{"formula": "NbW2MoS8", "sg": "P3m1", "case": "+2.4% uniaxial strain along [1-100]", "xc": "r2SCAN", "density of states within about 0.4 eV of the Fermi level [states/eV per atom]": 0.195}